1. CsLuSiS4 in P212121, orthorhombic: HSEsol calculated direct band gap 4.00 eV, density 4.28 g/cm^3, energy above the lowest-energy combination of other phases -31 meV per atom
2. Na4SrSI4 in I4/mmm, tetragonal: HSE06 calculated direct band gap 4.19 eV